{"compound": "PdZrF6", "space_group": "P-31c", "method": "r²SCAN shifted to the HSE06 gap", "direct absorption onset at α = 1 μm⁻¹ [eV]": 4.36, "calculated E_onset − Eg [eV]": 0.01, "direct absorption onset at α = 10 μm⁻¹ [eV]": 4.45, "direct optical absorption coefficient α at λ = 589 nm [per μm]": 0.00, "η_max of an ideal 0.5 μm thick solar cell (direct transitions only) [%]": 0.0}
{"compound": "Rb2MnSnS4", "space_group": "#82", "method": "r²SCAN+rVV10 shifted to the HSE06 gap", "direct absorption onset at α = 1 μm⁻¹ [eV]": 2.83, "calculated E_onset − Eg [eV]": 0.00, "direct absorption onset at α = 10 μm⁻¹ [eV]": 3.00, "direct optical absorption coefficient α at λ = 589 nm [per μm]": 0.00, "η_max of an ideal 0.5 μm thick solar cell (direct transitions only) [%]": 6.6}